compound & system & theory & ionization potential [eV] \\
\hline
Mg2Si & (111)-cut slab, around 15 Å in thickness & HSE06@PBE & 3.51 \\